Calculated properties

Crystal, Symmetry, Functional, E(ZrBeSi-type) − E(this structure) [meV/atom]
half-Heusler SnInLi, "F-43m, cubic", DFT (r2SCAN), 92